Calculations on HfSiO4 in Ima2 (-1% uniaxial strain along [100]) with PBE (remark: doubtful) yield a hole effective mass mh* harmonically averaged over directions of 2.086 m₀.

With optB88-vdW, we obtain for Ge3Si3N8 in P-6 (+1% biaxial strain in the (0001) plane) (remark: doubtful) a hole effective mass mh* harmonically averaged over directions of 3.446 m₀.

Calculations on AcI3 in P63/m with r2SCAN (remark: doubtful) yield a hole effective mass mh* harmonically averaged over directions of 0.765 m₀.

Calculations on YInN2 in R-3m with PBEsol yield a hole effective mass mh* harmonically averaged over directions of 0.614 m₀, a modulus of rigidity (Hill average) of 86.10 GPa, an isotropic Young's modulus in the Voigt–Reuss–Hill (VRH) scheme of 221.4 GPa, a single-crystal elastic constant C11 of 327.7 GPa and a single-crystal elastic constant C12 of 110.2 GPa.

With r2SCAN, we obtain for ordered AlP0.5As0.5 in Cm a hole effective mass mh* harmonically averaged over directions of 0.316 m₀.

Calculations on GeSb2Se4 in R3m with LDA (remark: doubtful: the gap is so narrow that the bands may be inverted) yield a hole effective mass mh* harmonically averaged over directions of 0.221 m₀.

Calculations on Cs2HgSe in Pm-3m with PBE (remark: doubtful) yield a hole effective mass mh* harmonically averaged over directions of 1.736 m₀.

With PBEsol, we obtain for KLaSn2O6 in P4/mmm (under uniaxial strain of +3% in the [001] direction, other dimensions fixed) (remark: doubtful) a hole effective mass mh* harmonically averaged over directions of 1.857 m₀.

With PBEsol, we obtain for TlInSeTe in Ima2 (remark: doubtful: the gap is so narrow that the bands may be inverted) a hole effective mass mh* harmonically averaged over directions of 0.314 m₀.

With GLLB-SC, we obtain for a two-dimensional structure of CuAlTe2 (+6% in-plane uniaxial strain perpendicular to the shortest lattice vector) (remark: doubtful) a hole effective mass mh* harmonically averaged over directions of 0.376 m₀.

With MS2, we obtain for ordered Mg0.25Cd0.125Zn0.625Se in R3m a hole effective mass mh* harmonically averaged over directions of 0.488 m₀.

With SCAN, we obtain for CsPbCl2Br in P4/mmm (-3% uniaxial strain along [100]) a hole effective mass mh* harmonically averaged over directions of 0.166 m₀.

With r2SCAN+rVV10, we obtain for GaSc3O6 in R3 (+1% biaxial strain in the (0001) plane) a hole effective mass mh* harmonically averaged over directions of 1.266 m₀.

Calculations on In2GeSiO7 in Cm with PBE (remark: doubtful) yield a hole effective mass mh* harmonically averaged over directions of 2.327 m₀.

With r2SCAN+rVV10, we obtain for Ge2SbBiTe5 in P3m1 a hole effective mass mh* harmonically averaged over directions of 0.099 m₀.

Calculations on Li2PbMgP2O8 in P-3 with PBE (remark: doubtful) yield a hole effective mass mh* harmonically averaged over directions of 4.375 m₀.